Simulation summary

## Si2N2O (space group Cmc21), vacancy of Si next to interstitial H
PBE0 results
remark: v_Si–H_i(-3) may not be converged; the host may rearrange around v_Si(-2); v_Si can rearrange into a lower defect
binding energy (positive if they attract) (v_Si(-2) + H_i(-1) → v_Si–H_i(-3)): 4.67 eV